tetragonal AlCu$_{2}$Sc$_{3}$ (P4/mmm, no. 123) was studied in DFT-HSE06 (remark: doubtful: it includes the strain energy of another functional's geometry), where its formation energy from the elements equals -0.37 eV/atom.

Within DFT-HSE06, tetragonal TaRbAs$_{2}$ (I-42d, no. 122) is found to have a formation energy from the elements of -0.27 eV/atom.

trigonal Sn$_{2}$Sc$_{6}$C (P-3m1, no. 164) was studied in DFT-HSE06 (remark: doubtful: it includes the strain energy of another functional's geometry), where its formation energy from the elements equals -0.67 eV/atom.

As measured, MoB2 (hexagonal, P6/mmm) has a formation enthalpy of -96.2 kJ/mol, or -0.332 eV/atom (298 K). Within DFT (LDA), rhombohedral MoB$_{2}$ (remark: doubtful: it includes the strain energy of another functional's geometry) is found to have a formation energy from the elements of -0.48 eV/atom.

Within DFT-HSE06, PbCd4Te2Se3 (Cm) is found to have a formation energy from the elements of -0.61 eV/atom.

Within WC, LiF3 (R-3m) (remark: doubtful: it relaxed to a cell whose proportions differ from the given one's by over 8%) is found to have a formation energy from the elements of -1.22 eV/atom.

Ga3Al3Te2SeS3 (P31m) was studied in DFT (LDA), where its formation energy from the elements equals -0.65 eV/atom.

Within DFT-PBEsol, rhombohedral GaInLa$_{2}$O$_{6}$ (R-3, no. 148) is found to have a formation energy from the elements of -2.64 eV/atom.